First-principles data

OFR2 predicts that Nb5PbTa3 (space group No. 44) (remark: doubtful: it includes the strain energy of another functional's geometry) has a mixing enthalpy with respect to I4/mmm Nb8Pb and I4/mmm Ta8Pb of -2.167 meV atom⁻¹.